Calculated properties

gas-phase reaction Ir(allyl)(CO)3 → Ir(allyl)(CO)2 + CO by a collision-limit estimate on ωB97M-V//PBE0-D3(BJ) (remark: not checked against measurements) -> upper-bound log10 k(p→∞) at 200 °C, with k in s⁻¹ 10.8, upper-bound log10 k(p→∞) at 300 °C, with k in s⁻¹ 12.0, upper-bound log10 k(p→∞) at 400 °C, with k in s⁻¹ 12.9
gas-phase reaction W(NEt2)5 → W(NEt2)4 + NEt2 by a collision-limit estimate on ωB97M(2)//PBE0-D3(BJ) (remark: not checked against measurements) -> upper-bound log10 k(p→∞) at 200 °C, with k in s⁻¹ 2.7, upper-bound log10 k(p→∞) at 300 °C, with k in s⁻¹ 5.9, upper-bound log10 k(p→∞) at 400 °C, with k in s⁻¹ 8.2
gas-phase reaction HfCl(OiPr)3 → Hf(OiPr)3 + Cl by a collision-limit estimate on r2SCAN-D4//PBE0-D3(BJ) (remark: not checked against measurements) -> upper-bound log10 k(p→∞) at 200 °C, with k in s⁻¹ -39.6, upper-bound log10 k(p→∞) at 300 °C, with k in s⁻¹ -29.6, upper-bound log10 k(p→∞) at 400 °C, with k in s⁻¹ -22.5
the gas-phase reaction SiH3(CH2SiMe3) → SiH3 + CH2SiMe3 by a collision-limit estimate on r2SCAN-D4//PBE0-D3(BJ) (remark: not checked against measurements) -> upper-bound log10 k(p→∞) at 200 °C, with k in s⁻¹ -18.2, upper-bound log10 k(p→∞) at 300 °C, with k in s⁻¹ -11.6, upper-bound log10 k(p→∞) at 400 °C, with k in s⁻¹ -7.1
gas-phase reaction AlH3(NEtMe2) → AlH3 + NEtMe2 by a collision-limit estimate on ωB97M-V//PBE0-D3(BJ) (remark: not checked against measurements) -> upper-bound log10 k(p→∞) at 200 °C, with k in s⁻¹ 3.2, upper-bound log10 k(p→∞) at 300 °C, with k in s⁻¹ 5.7, upper-bound log10 k(p→∞) at 400 °C, with k in s⁻¹ 7.5
gas-phase reaction BeMe2 → BeMe + Me by a collision-limit estimate on CCSD(T)//PBE0-D3(BJ) (remark: not checked against measurements) -> upper-bound log10 k(p→∞) at 200 °C, with k in s⁻¹ -25.2, upper-bound log10 k(p→∞) at 300 °C, with k in s⁻¹ -17.7, upper-bound log10 k(p→∞) at 400 °C, with k in s⁻¹ -12.5
gas-phase reaction Ta(NEtMe)5 → Ta(NEtMe)4 + NEtMe by a collision-limit estimate on r2SCAN-D4//PBE0-D3(BJ) (remark: not checked against measurements) -> upper-bound log10 k(p→∞) at 200 °C, with k in s⁻¹ -7.1, upper-bound log10 k(p→∞) at 300 °C, with k in s⁻¹ -2.1, upper-bound log10 k(p→∞) at 400 °C, with k in s⁻¹ 1.4
gas-phase reaction Hf(MeCp)(OH)3 → Hf(MeCp)(OH)2 + OH by a collision-limit estimate on CCSD(T)//PBE0-D3(BJ) (remark: not checked against measurements) -> upper-bound log10 k(p→∞) at 200 °C, with k in s⁻¹ -39.3, upper-bound log10 k(p→∞) at 300 °C, with k in s⁻¹ -29.4, upper-bound log10 k(p→∞) at 400 °C, with k in s⁻¹ -22.4
the gas-phase reaction HfF4(NCMe) → HfF4 + MeCN, NCMe: acetonitrile by a collision-limit estimate on CCSD(T)//PBE0-D3(BJ) (remark: not checked against measurements) -> upper-bound log10 k(p→∞) at 200 °C, with k in s⁻¹ 8.4, upper-bound log10 k(p→∞) at 300 °C, with k in s⁻¹ 9.9, upper-bound log10 k(p→∞) at 400 °C, with k in s⁻¹ 11.0
the gas-phase reaction Li(NMe2) → Li + NMe2 by a collision-limit estimate on ωB97M(2)//PBE0-D3(BJ) (remark: not checked against measurements) -> upper-bound log10 k(p→∞) at 200 °C, with k in s⁻¹ -9.5, upper-bound log10 k(p→∞) at 300 °C, with k in s⁻¹ -4.9, upper-bound log10 k(p→∞) at 400 °C, with k in s⁻¹ -1.8
gas-phase reaction Ti(OMe)3(OtBu) → Ti(OMe)3 + OtBu by a collision-limit estimate on r2SCAN-D4//PBE0-D3(BJ) (remark: not checked against measurements) -> upper-bound log10 k(p→∞) at 200 °C, with k in s⁻¹ -23.6, upper-bound log10 k(p→∞) at 300 °C, with k in s⁻¹ -15.8, upper-bound log10 k(p→∞) at 400 °C, with k in s⁻¹ -10.2
gas-phase reaction [Mg(SiMe3)2]2 → 2 Mg(SiMe3)2 by a collision-limit estimate on r2SCAN-D4//PBE0-D3(BJ) (remark: not checked against measurements) -> upper-bound log10 k(p→∞) at 200 °C, with k in s⁻¹ 9.6, upper-bound log10 k(p→∞) at 300 °C, with k in s⁻¹ 11.4, upper-bound log10 k(p→∞) at 400 °C, with k in s⁻¹ 12.6
gas-phase reaction GaMe3(NMe3) → GaMe3 + NMe3 by a collision-limit estimate on CCSD(T)//PBE0-D3(BJ) (remark: not checked against measurements) -> upper-bound log10 k(p→∞) at 200 °C, with k in s⁻¹ 8.5, upper-bound log10 k(p→∞) at 300 °C, with k in s⁻¹ 10.2, upper-bound log10 k(p→∞) at 400 °C, with k in s⁻¹ 11.3
gas-phase reaction NbCl4 → NbCl3 + Cl by a collision-limit estimate on ωB97M(2)//PBE0-D3(BJ) (remark: not checked against measurements) -> upper-bound log10 k(p→∞) at 200 °C, with k in s⁻¹ -26.8, upper-bound log10 k(p→∞) at 300 °C, with k in s⁻¹ -19.1, upper-bound log10 k(p→∞) at 400 °C, with k in s⁻¹ -13.7
gas-phase reaction WOCl4(OMe2) → WOCl4 + Me2O by a collision-limit estimate on r2SCAN-D4//PBE0-D3(BJ) (remark: not checked against measurements; at the collision or kT/h limit) -> upper-bound log10 k(p→∞) at 400 °C, with k in s⁻¹ 13.1
the gas-phase reaction Cu(iPr-amd)2 → Cu(iPr-amd) + iPr-amd, iPr-amd: N,N'-diisopropylacetamidinato by a collision-limit estimate on r2SCAN-D4//PBE0-D3(BJ) (remark: not checked against measurements) -> upper-bound log10 k(p→∞) at 200 °C, with k in s⁻¹ -10.2, upper-bound log10 k(p→∞) at 300 °C, with k in s⁻¹ -4.7, upper-bound log10 k(p→∞) at 400 °C, with k in s⁻¹ -0.8
gas-phase reaction TeH(SH) → TeH + SH by a collision-limit estimate on r2SCAN-D4//PBE0-D3(BJ) (remark: not checked against measurements; spin-orbit coupling is treated only roughly) -> upper-bound log10 k(p→∞) at 200 °C, with k in s⁻¹ -6.8, upper-bound log10 k(p→∞) at 300 °C, with k in s⁻¹ -2.8, upper-bound log10 k(p→∞) at 400 °C, with k in s⁻¹ 0.0
the gas-phase reaction TiMeCl3 → TiMeCl2 + Cl by a collision-limit estimate on PBE0-D3(BJ) (remark: not checked against measurements) -> upper-bound log10 k(p→∞) at 200 °C, with k in s⁻¹ -27.1, upper-bound log10 k(p→∞) at 300 °C, with k in s⁻¹ -19.3, upper-bound log10 k(p→∞) at 400 °C, with k in s⁻¹ -13.9
gas-phase reaction CoCl2 → CoCl + Cl by a collision-limit estimate on ωB97M(2)//PBE0-D3(BJ) (remark: not checked against measurements) -> upper-bound log10 k(p→∞) at 200 °C, with k in s⁻¹ -28.2, upper-bound log10 k(p→∞) at 300 °C, with k in s⁻¹ -20.4, upper-bound log10 k(p→∞) at 400 °C, with k in s⁻¹ -15.0
the gas-phase reaction Ag(OtBu) → Ag + OtBu by a collision-limit estimate on r2SCAN-D4//PBE0-D3(BJ) (remark: not checked against measurements) -> upper-bound log10 k(p→∞) at 200 °C, with k in s⁻¹ -3.9, upper-bound log10 k(p→∞) at 300 °C, with k in s⁻¹ -0.4, upper-bound log10 k(p→∞) at 400 °C, with k in s⁻¹ 2.1
gas-phase reaction SeH(NHMe) → SeH + NHMe by a collision-limit estimate on r2SCAN-D4//PBE0-D3(BJ) (remark: not checked against measurements) -> upper-bound log10 k(p→∞) at 200 °C, with k in s⁻¹ -4.4, upper-bound log10 k(p→∞) at 300 °C, with k in s⁻¹ -0.5, upper-bound log10 k(p→∞) at 400 °C, with k in s⁻¹ 2.2
gas-phase reaction Ti(CH2SiMe3)Cl3 → TiCl3 + CH2SiMe3 by a collision-limit estimate on ωB97M-V//PBE0-D3(BJ) (remark: not checked against measurements; unsure, as CCSD(T) disagrees) -> upper-bound log10 k(p→∞) at 200 °C, with k in s⁻¹ -4.3, upper-bound log10 k(p→∞) at 300 °C, with k in s⁻¹ -0.1, upper-bound log10 k(p→∞) at 400 °C, with k in s⁻¹ 2.9
the gas-phase reaction Ag(hfac)(CO) → Ag(hfac) + CO, hfac: hexafluoroacetylacetonato by a collision-limit estimate on ωB97M-V//PBE0-D3(BJ) (remark: not checked against measurements) -> upper-bound log10 k(p→∞) at 200 °C, with k in s⁻¹ 8.2, upper-bound log10 k(p→∞) at 300 °C, with k in s⁻¹ 9.8, upper-bound log10 k(p→∞) at 400 °C, with k in s⁻¹ 11.0
gas-phase reaction Cu(thd)2 → Cu(thd) + thd, thd: 2,2,6,6-tetramethyl-3,5-heptanedionato by a collision-limit estimate on ωB97M(2)//PBE0-D3(BJ) (remark: not checked against measurements) -> upper-bound log10 k(p→∞) at 200 °C, with k in s⁻¹ -10.8, upper-bound log10 k(p→∞) at 300 °C, with k in s⁻¹ -5.1, upper-bound log10 k(p→∞) at 400 °C, with k in s⁻¹ -1.1
gas-phase reaction GeH3(SiH3) → GeH3 + SiH3 by a collision-limit estimate on ωB97M-V//PBE0-D3(BJ) (remark: not checked against measurements) -> upper-bound log10 k(p→∞) at 200 °C, with k in s⁻¹ -15.5, upper-bound log10 k(p→∞) at 300 °C, with k in s⁻¹ -9.7, upper-bound log10 k(p→∞) at 400 °C, with k in s⁻¹ -5.7
gas-phase reaction Ba(iPr-amd)2 → Ba(iPr-amd) + iPr-amd, iPr-amd: N,N'-diisopropylacetamidinato by a collision-limit estimate on PBE0-D3(BJ) (remark: not checked against measurements) -> upper-bound log10 k(p→∞) at 200 °C, with k in s⁻¹ -19.5, upper-bound log10 k(p→∞) at 300 °C, with k in s⁻¹ -12.2, upper-bound log10 k(p→∞) at 400 °C, with k in s⁻¹ -7.1
gas-phase reaction [InMeCl2]2 → 2 InMeCl2 by a collision-limit estimate on ωB97M-V//PBE0-D3(BJ) (remark: not checked against measurements) -> upper-bound log10 k(p→∞) at 200 °C, with k in s⁻¹ 3.7, upper-bound log10 k(p→∞) at 300 °C, with k in s⁻¹ 6.3, upper-bound log10 k(p→∞) at 400 °C, with k in s⁻¹ 8.1
gas-phase reaction PbI3 → PbI2 + I by a collision-limit estimate on ωB97M-V//PBE0-D3(BJ) (remark: not checked against measurements) -> upper-bound log10 k(p→∞) at 200 °C, with k in s⁻¹ 11.0, upper-bound log10 k(p→∞) at 300 °C, with k in s⁻¹ 11.9, upper-bound log10 k(p→∞) at 400 °C, with k in s⁻¹ 12.6
the gas-phase reaction ScEt3 → ScEt2 + Et by a collision-limit estimate on ωB97M-V//PBE0-D3(BJ) (remark: not checked against measurements) -> upper-bound log10 k(p→∞) at 200 °C, with k in s⁻¹ -12.1, upper-bound log10 k(p→∞) at 300 °C, with k in s⁻¹ -6.6, upper-bound log10 k(p→∞) at 400 °C, with k in s⁻¹ -2.8
the gas-phase reaction V(OiPr)4 → V(OiPr)3 + OiPr by a collision-limit estimate on PBE0-D3(BJ) (remark: not checked against measurements) -> upper-bound log10 k(p→∞) at 200 °C, with k in s⁻¹ -16.1, upper-bound log10 k(p→∞) at 300 °C, with k in s⁻¹ -9.5, upper-bound log10 k(p→∞) at 400 °C, with k in s⁻¹ -4.9
gas-phase reaction InMe2Br → InMeBr + Me by a collision-limit estimate on CCSD(T)//PBE0-D3(BJ) (remark: not checked against measurements) -> upper-bound log10 k(p→∞) at 200 °C, with k in s⁻¹ -10.3, upper-bound log10 k(p→∞) at 300 °C, with k in s⁻¹ -5.3, upper-bound log10 k(p→∞) at 400 °C, with k in s⁻¹ -1.8
gas-phase reaction Zr(SiH3)(OMe)3 → Zr(SiH3)(OMe)2 + OMe by a collision-limit estimate on ωB97M-V//PBE0-D3(BJ) (remark: not checked against measurements) -> upper-bound log10 k(p→∞) at 200 °C, with k in s⁻¹ -35.4, upper-bound log10 k(p→∞) at 300 °C, with k in s⁻¹ -25.9, upper-bound log10 k(p→∞) at 400 °C, with k in s⁻¹ -19.1